We ran r2SCAN on an O atom (bonded to 3 Ga and 1 Zn; 3.13 Å from the defect) at interstitial H (charge -1; as a hydroxyl; nearest metals Ga at 2.4 Å, Ga at 2.5 Å, Ga at 2.6 Å, Ga at 2.6 Å and Ga at 2.9 Å) in amorphous GaZnO_x (Ga/Zn = 5/1) (remark: such values missed their lab check; a learned potential made the glass; metals trap two of the electrons; includes a lasting rearrangement of the glass) and found that its quadrupole coupling C_Q of ¹⁷O is 2.21 MHz and its field-gradient asymmetry η is 0.50. When an O atom (bonded to 2 Ga and 2 Zn; 3.72 Å from the defect) at an O vacancy holding two H (charge +2; as one H on metal and a hydroxyl; the missing O was bonded to 2 Ga and 1 Zn; nearest metals Zn at 1.7 Å, Ga at 1.8 Å, Ga at 3.1 Å, Ga at 3.3 Å and Ga at 3.3 Å) in amorphous GaZnO_x (Ga/Zn = 2/1) is calculated with r2SCAN (remark: such values missed their lab check; a learned potential made the glass; includes a lasting rearrangement of the glass), the quadrupole coupling C_Q of ¹⁷O is 3.37 MHz and the field-gradient asymmetry η is 0.75. We ran r2SCAN on an O atom (bonded to 3 Ga; 2.97 Å from the defect) at an O vacancy holding one H (charge +1; as H on metal; the missing O was bonded to 4 Ga; nearest metals Ga at 1.9 Å, Ga at 2.2 Å, Ga at 2.3 Å, Ga at 2.5 Å and Ga at 3.3 Å) in amorphous In-Ga oxide (In:Ga = 1:5) (remark: such values missed their lab check; a learned potential made the glass) and found that its quadrupole coupling C_Q of ¹⁷O is 5.11 MHz and its field-gradient asymmetry η is 0.13.